DFT results

Formula	Theory	Breaking Si–Si bond length in the transition state [Å]	Imaginary frequency of the transition state (magnitude, rigid slab) [cm-1]	Total net Bader charge of the adsorbed species in the TS geometry [e]	Zero-point vibrational energy correction to the forward reaction barrier [eV]
SiH3SiH2* → SiH3* + SiH2* on Mo(111)	rev-vdW-DF2	2.65	143	-0.71	-0.04
decomposition of surface-bound SiH3SiH2SiH2 to surface-bound SiH2SiH2 and SiH3 on silicon-terminated tetragonal MoSi2(112)	rev-vdW-DF2	2.60	168	0.04	-0.03